Computed values

We ran PET-MAD-S 1.6 (machine-learned potential) on BaSr2RuSb2O6 (space group P3m1) (+1% biaxial strain in the (0001) plane) and found that its strain energy E_s is 1.673 meV per atom and its average in-plane stress (tensile positive) is 1.633 GPa. When Cs₂PuO₂F₄ (space group C2/m) is calculated with HSE06, the magnetic moment per atom is 0.22 Bohr magnetons per atom.